Simulation summary

formula  symmetry  case  theory  result
orthorhombic Ta3O7F  #35  -  derived from perturbation theory for the dielectric response (r²SCAN)  greatest of the three principal refractive indices 2.48; largest principal value of Z*(Ta) 9.71 e
tetragonal MgAl2S4 (magnesium thioaluminate)  #82  -  DFT (r2SCAN)  enthalpy of formation -1.39 eV atom⁻¹
orthorhombic CuHgSCl  #51  -  r²SCAN+D4  minimum splitting between the top two valence bands near the VBM 0.00 eV; m_h* along the lightest direction 0.42 m0; effective hole mass m_h* along the direction of largest mass 16.67 m0; splitting between the top two valence bands at the VBM 0.05 eV; in-plane electron effective mass anisotropy ratio (max/min) 2.1; minimum in-plane m_e* 0.31 m0
cubic LuRuH3  #221  -  DFT (r2SCAN)  enthalpy of formation -0.45 eV atom⁻¹
orthorhombic Cu3TaTe2Se2  #35  gap: HSE06, wavelength: 589, thickness: 500  r²SCAN with independent particles and HSE06's gap  ion-clamped dielectric constant within the independent-particle approximation (IPA) 7.85
tetragonal BiAsO4 (bismuth orthoarsenate)  #141  -  DFT (r2SCAN)  ε_∞ 4.41; lowest optical phonon frequency ω_opt(Γ) 66 cm^-1; top of the phonon spectrum at Γ with the LO–TO correction applied 895 cm^-1
monoclinic W3Al10Si2  #8  -  DFT (PBE)  atomic volume 15.7 Å³/atom
tetragonal YInSn2  #123  -  DFT (r2SCAN)  ρ_ph(300 K) along the most conductive axis 14.85 μΩ·cm; electrical resistivity anisotropy ratio (max/min) 1.05; ρ_ph(77 K) from Ziman's formula with r2SCAN 3.22 μΩ·cm; temperature coefficient of the phonon-limited resistivity at 300 K in r2SCAN 0.343 % per K; electron transport lifetime τ_tr at 300 K (Drude model, r2SCAN) 6.5 fs; Drude plasma frequency calculated with r2SCAN 7.06 eV